DFT results

Task: estimate the r2SCAN+D4 result for As1 Bi1 O3 (Pnn2).
Answer: theoretical density 7.05 g/cm^3 and formation energy with respect to competing phases 28 meV per atom

Task: estimate the Meep, on r2SCAN result for Dy1 La1 Ni3 O1 P3 (P4/nmm).
Answer: 193 nm extinction ratio as a wire-grid polarizer 33.8 dB and WGP transmittance at 193 nm 25 %

Task: estimate the r2SCAN result for manganese ditelluride (P-3m1).
Answer: shear modulus 12 GPa and elastic modulus 31 GPa

Task: estimate the r2SCAN+rVV10 result for the (114) surface of MgHgSn2As4 (I-4).
Answer: surface energy γ 0.72 J m-2

Q: What does r2SCANh give for Mo1 O6 Ti1 Zn1 (P-42<sub>1</sub>m)?
A: The theoretical E<sub>gap</sub> is 2.66 eV.

Q: What does HSE06 give for In2AsP (I-42d)?
A: The theoretical smallest direct gap is 0.84 eV, the theoretical density is 5.15 g/cm^3 and the formation energy with respect to competing phases is 4 meV per atom.

Q: What does the Bethe-Salpeter equation for an X-ray absorption spectrum (on r2SCAN's bands) give for (NO)F·3HF (R3)?
A: The X-ray absorption cross section at the first maximum of the oxygen K edge from the Bethe–Salpeter equation is 9.88 Mb.

Q: What does r2SCAN+rVV10 give for the (112) surface of ScMgAl2 (I4/mmm)?
A: The surface energy γ is 1.16 J m-2.